Calculated properties

At the hybrid DFT (HSE06) level, BaSi₂ (barium silicide) (C2/m, no. 12) (remark: doubtful: it includes the strain energy of another functional's geometry) shows a formation energy of -0.30 eV per atom. Measurements on BaSi2 (Pnma) find a formation enthalpy of -36.6 kcal/mol (298 K). At the DFT (LDA) level, ScFe₂Pt₉ (P4/mmm, no. 123) (remark: not the ground state) shows a formation energy of -0.44 eV per atom. According to vdW-DF3-opt2, Ga₃Al₂N₂Sb₃ (Cm, no. 8) (remark: doubtful: it includes the strain energy of another functional's geometry) has a formation energy of -0.05 eV per atom. At the DFT (PBEsol) level, Pd₁₀Au₂InBi₃ (Pmmm, no. 47) shows a formation energy of -0.24 eV per atom. According to PET-MAD-S 1.6 (machine-learned potential), AuAg₂SiSe₄ (I4̄2m, no. 121) has a formation energy of -0.20 eV per atom. According to DFT (PBEsol), MnRhNiAl (F-43m) has a formation energy of -0.49 eV per atom. According to BEEF-vdW, Co₃Cu (P3m1, no. 156) (remark: doubtful: it includes the strain energy of another functional's geometry) has a formation energy of 0.08 eV per atom. At the r²SCAN+rVV10+SOC level, Sr₂Cu₆As₅ (I4/mmm, no. 139) (remark: doubtful: it includes the strain energy of another functional's geometry) shows a formation energy of -0.46 eV per atom. According to r²SCAN+rVV10, Li₃MnO₄ (lithium hypomanganate) (Pmn2₁, no. 31) has a formation energy of -2.11 eV per atom. According to DFT (r2SCAN), MgPb₃S₂SeTe (I4mm, no. 107) has a formation energy of -0.75 eV per atom. According to DFT (PBEsol), LiBSe₂ (I4̄2d, no. 122) has a formation energy of -0.57 eV per atom. At the PET-OMAD-S (machine-learned potential) level, AuAl (Pnma, no. 62) shows a formation energy of -0.42 eV per atom. Experiment gives AuAl (phase not stated) a formation enthalpy of -18.5 kcal/mol (298 K). At the DFT (r2SCAN) level, Ga₅Ge (Cmmm, no. 65) shows a formation energy of 0.20 eV per atom. At the AM05 level, Na₂LiPSe₄ (I4̄, no. 82) (remark: doubtful: it includes the strain energy of another functional's geometry) shows a formation energy of -0.77 eV per atom. According to SCAN+rVV10, Ti₂Te₅Se (Pm, no. 6) (remark: doubtful: it includes the strain energy of another functional's geometry) has a formation energy of -0.62 eV per atom. At the OFR2 level, MgV₂Ir₃ (P4/mmm, no. 123) (remark: doubtful: it includes the strain energy of another functional's geometry) shows a formation energy of -0.50 eV per atom. At the PET-OMAD-S (machine-learned potential) level, NbVC (C2/m, no. 12) shows a formation energy of -0.47 eV per atom. According to DFT (LDA), SrHN (Cmcm, no. 63) (remark: doubtful: it includes the strain energy of another functional's geometry) has a formation energy of -0.95 eV per atom. At the vdW-DF-C09 level, RhCu₄Al₅ (P4/m, no. 83) (remark: doubtful: it includes the strain energy of another functional's geometry) shows a formation energy of -0.38 eV per atom. According to DFT (r2SCAN), α-PbO2-type SnO2 (Pbcn) has a formation energy of -1.89 eV per atom. Experimentally, SnO2 (tetragonal, P42/mnm) has a formation enthalpy of -580.7 kJ/mol, or -2.006 eV/atom (298 K). At the hybrid DFT (HSE06) level, Au4Ag3 (Immm) (remark: doubtful: it includes the strain energy of another functional's geometry) shows a formation energy of -0.05 eV per atom. At the DFT (r2SCAN) level, Hf₃Zr₃CoIn₂ (P6̄2m, no. 189) shows a formation energy of -0.25 eV per atom. At the DFT (r2SCAN) level, LaYFe₂CGe₂ (Cm, no. 8) shows a formation energy of -0.50 eV per atom. According to DFT (LDA), TiCoSi4 (R-3m) (remark: doubtful: it includes the strain energy of another functional's geometry) has a formation energy of -0.44 eV per atom. According to PET-OMat-S (machine-learned potential), AgAlSeS (I212121) has a formation energy of -0.69 eV per atom. At the DFT (PBEsol) level, K₂NaCrH₆ (Fm3̄m, no. 225) shows a formation energy of -0.19 eV per atom. At the DFT (PBEsol) level, Pd2NiTe2 (Ibam) shows a formation energy of -0.34 eV per atom. According to optB86b-vdW, Ba₃WO₆ (tribarium tungstate) (P2₁/c, no. 14) (remark: doubtful: it includes the strain energy of another functional's geometry) has a formation energy of -2.91 eV per atom. At the DFT (PBEsol) level, Y₂Fe₃RuAs₂P₂ (C2, no. 5) shows a formation energy of -0.92 eV per atom. At the optB88-vdW level, monoclinic InVO4 (C2/m) (remark: doubtful: it includes the strain energy of another functional's geometry) shows a formation energy of -2.24 eV per atom. At the MACE-MPA-0 (machine-learned potential) level, GdSeO₃Cl (Pnma, no. 62) shows a formation energy of -2.18 eV per atom. At the MACE-MPA-0 (machine-learned potential) level, Zn5HgSe4Te2 (P31m) shows a formation energy of -0.55 eV per atom.